Calculated properties

r2SCAN gives Ca1 Sc2 Te4 (#12) (temperature: 300) a maximum directional lattice thermal conductivity at 300 K from the Boltzmann transport equation with r2SCAN of 4.52 W/mK, an average lattice thermal conductivity κL at 300 K without isotope scattering (Boltzmann transport equation, r2SCAN) of 3.34 W/mK, a proportion of heat-carrying phonon scattering due to four-phonon interactions in an r2SCAN BTE calculation at 300 K of 6.3 %, a phonon mean free path at which the normalized cumulative κL reaches 0.5 (BTE with r2SCAN, T = 300 K) of 35.9 nm, an aa component of the lattice thermal conductivity tensor at 300 K (BTE with r2SCAN force constants) of 1.99 W/mK and a r2SCAN lattice thermal conductivity κL in the b direction at 300 K from the phonon Boltzmann equation of 4.52 W/mK.